At the r²SCAN level, tetragonal RuIrGeV [P4mm] shows a resistivity times mean free path, ρλ (in the basal plane) of 7.467 10⁻¹⁶ Ω m² and a resistivity times mean free path, ρλ (along c) of 8.328 10⁻¹⁶ Ω m². At the LDA level, cubic CsAu (cesium auride) [Pm-3m] shows a computed smallest direct gap of 1.353 eV.